First-principles data

W_Ga+H near the a-SiO$_2$/a-InGaZnO$_4$ interface (model 2), 4.0 Å from interface 1 on the amorphous InGaZnO$_4$ side by hybrid DFT (HSE06) (remark: one site in one model; shallow levels aren't counted) -> stable defect charge from VBM to CBM of amorphous InGaZnO$_4$ 4 e